Simulation summary

Crystal & Symmetry & Case & Method & Remark & Effective mass of electrons [m₀] \\
\hline
C18H10Cl2 & P-1 & at 6 GPa & TASK & doubtful & 4.22 \\
RbSc$_{2}$TlSe$_{4}$ & P$\bar{6}$m2 & at the lattice parameters of RbY$_{2}$TlSe$_{4}$ & rMS-RPBEl & - & 1.13 \\
MgGa$_{2}$HfO$_{6}$ & R3 & - & rSCAN & - & 0.38 \\
HgMg4Se2Te3 & R3m & +1.6% uniaxial strain along [11-20], other dimensions held & r2SCAN & - & 0.15 \\
2H-WTe2 & P63/mmc & - & rev-vdW-DF2 & - & 0.42 \\
NaAg$_{3}$HfTe$_{4}$ & P$\bar{4}$3m & - & M06-SX & - & 1.62 \\
LaTaN2O & P3221 & - & LDA & - & 0.34 \\
strontium aluminum niobate (Sr$_{2}$AlNbO$_{6}$) & Fm$\bar{3}$m & biaxial ε$_{∥}$ = -3%, (001) plane & HSE06 & - & 0.83 \\
BaSr$_{2}$Sc$_{2}$O$_{6}$ & I4/mmm & - & SCAN+rVV10 & - & 1.05 \\
PtGeS & Pca2$_{1}$ & - & r2SCAN & - & 0.24 \\
CaPdO$_{3}$ & P6$_{3}$/mmc & - & r2SCAN-L & - & 0.95 \\
GaB$_{7}$N$_{8}$ & Imm2 & - & GFN1-xTB (tight binding) & - & 0.96 \\